First-principles data

We ran DD-RSH-CAM on a chlorine interstitial (Cl_i) in Al7 N8 Sc1 [Cm, No. 8] (alloy with ordered site occupancies) and found that its nearest-neighbour Cl–N distance, charge state 0 is 2.07 angstrom and its nearest-neighbour Cl–Al distance, charge state -1 is 2.11 angstrom.

When a chlorine interstitial (Cl_i) in orthorhombic Ta3N5 is calculated with DD-RSH-CAM, the nearest-neighbour Cl–N distance, charge state +1 is 1.83 angstrom and the nearest-neighbour Cl–Ta distance, charge state -1 is 2.49 angstrom.